Calculated properties

| crystal | space group | functional | calculated density [g/cc] | E_hull (compound itself excluded from the hull) [meV/atom] | atomisation energy per atom [eV per atom] | density of states at the Fermi level [per eV per atom] |
|---|---|---|---|---|---|---|
| SrNI | C2/m | r2SCAN meta-GGA | 4.27 | 92 | 3.81 | 0.24 |